Computed values

We ran DFT (r2SCAN) on sodium platinum selenide (Na₂PtSe₂) [Cmc2₁, No. 36] and found that its electronic contribution to the dielectric constant is 6.68.

We ran DFT (r2SCAN) on NaLiI2 [Pmc21] and found that its electronic contribution to the dielectric constant is 2.78.

When cesium tin selenide (Cs₂SnSe₃) [C2/m, No. 12] is calculated with DFT (r2SCAN), the electronic contribution to the dielectric constant is 4.01.

When I-Cu₂WS₄ is calculated with DFT (r2SCAN), the electronic contribution to the dielectric constant is 6.31.

When ZrSnS4 [P-3m1] is calculated with DFT (r2SCAN), the electronic contribution to the dielectric constant is 7.41.

We ran hybrid DFT (HSE06) on elpasolite Cs₂KBiF₆ and found that its electronic contribution to the dielectric constant is 2.20, its min ω_opt(Γ) is -62 cm^-1 and its max. Gamma-point phonon frequency (incl. LO/TO splitting) is 459 cm^-1.

When 2H-CuScO2 [P63/mmc] is calculated with DFT (r2SCAN), the electronic contribution to the dielectric constant is 5.50, the min ω_opt(Γ) is 52 cm^-1 and the max. Gamma-point phonon frequency (incl. LO/TO splitting) is 747 cm^-1.

When ordered Cs₀.₂Na₀.₂Li₀.₆Cl [Pmc2₁, No. 26] is calculated with DFT (r2SCAN), the electronic contribution to the dielectric constant is 2.44, the min ω_opt(Γ) is 24 cm^-1, the max. Gamma-point phonon frequency (incl. LO/TO splitting) is 445 cm^-1 and the average polar-mode frequency ⟨ω⟩ is 103 cm^-1.

When sodium scandium zirconium nitride (NaScZr₂N₄) [R3̄m, No. 166] is calculated with DFT (r2SCAN), the electronic contribution to the dielectric constant is 7.63, the min ω_opt(Γ) is 83 cm^-1, the max. Gamma-point phonon frequency (incl. LO/TO splitting) is 677 cm^-1, the lowest IR-active phonon frequency is 139 cm^-1 and the static birefringence is 3.17.

When potassium sodium palladium telluride (KNaPdTe₂) [Cmc2₁, No. 36] is calculated with DFT (r2SCAN), the electronic contribution to the dielectric constant is 7.64, the min ω_opt(Γ) is 30 cm^-1 and the max. Gamma-point phonon frequency (incl. LO/TO splitting) is 203 cm^-1.

We ran DFT (r2SCAN) on sodium copper phosphide (Na₃Cu₃P₂) [P3̄m1, No. 164] and found that its electronic contribution to the dielectric constant is 8.28.

When ordered Hf₀.₅Zr₀.₅Se₁.₅S₁.₅ [Pm, No. 6] is calculated with DFT (r2SCAN), the electronic contribution to the dielectric constant is 8.77.

When Ti2O3(CNO)2 [Cm] is calculated with DFT (r2SCAN), the electronic contribution to the dielectric constant is 4.73.

We ran DFT (r2SCAN) on NaLi(NO3)2 [Pc] and found that its electronic contribution to the dielectric constant is 2.35, its frequency of the lowest-lying optical mode is 64 cm^-1, its max. Gamma-point phonon frequency (incl. LO/TO splitting) is 1502 cm^-1 and its dielectric factor 1/ε∞ − 1/ε0 in the Fröhlich coupling is 0.302.

When elpasolite (K₂NaAlF₆) is calculated with DFT (r2SCAN), the electronic contribution to the dielectric constant is 1.96.

We ran DFT (r2SCAN) on PdP₄S₅ [P2₁/m, No. 11] and found that its electronic contribution to the dielectric constant is 6.26.